[binary-encounter-Bethe (BEB) theory on G0W0 levels//ωB97X-D3(BJ)] gaseous InHEt2, name: diethylhydridoindium (remark: not checked against measurements): k_ion (Maxwellian electrons, kBT = 2 eV) = 5.6e-16 m³/s, k_ion (Maxwellian electrons, kBT = 3 eV) = 4.1e-15 m³/s, k_ion (Maxwellian electrons, kBT = 5 eV) = 2.5e-14 m³/s, k_ion (Maxwellian electrons, kBT = 10 eV) = 1.3e-13 m³/s
[binary-encounter-Bethe (BEB) theory on Hartree-Fock orbitals with an ωB97M-V threshold] gaseous FeF(CO)4, name: tetracarbonylfluoroiron (remark: not checked against measurements; its ionization threshold is unsure): k_ion (Maxwellian electrons, kBT = 2 eV) = 2.3e-16 m³/s, k_ion (Maxwellian electrons, kBT = 3 eV) = 1.5e-15 m³/s, k_ion (Maxwellian electrons, kBT = 5 eV) = 9.9e-15 m³/s
[binary-encounter-Bethe (BEB) theory on G0W0 levels//ωB97X-D3(BJ)] gaseous Ti(CF3)4, name: tetrakis(trifluoromethyl)titanium (remark: not checked against measurements): k_ion (Maxwellian electrons, kBT = 2 eV) = 9e-17 m³/s, k_ion (Maxwellian electrons, kBT = 3 eV) = 1.2e-15 m³/s, k_ion (Maxwellian electrons, kBT = 5 eV) = 1.2e-14 m³/s, k_ion (Maxwellian electrons, kBT = 10 eV) = 9.2e-14 m³/s
[binary-encounter-Bethe (BEB) theory on Hartree-Fock orbitals with an ωB97M-V threshold] gaseous BH(iPr)2, name: diisopropylborane (remark: not checked against measurements): k_ion (Maxwellian electrons, kBT = 2 eV) = 2.7e-16 m³/s, k_ion (Maxwellian electrons, kBT = 3 eV) = 2.6e-15 m³/s, k_ion (Maxwellian electrons, kBT = 5 eV) = 2e-14 m³/s, k_ion (Maxwellian electrons, kBT = 10 eV) = 1.2e-13 m³/s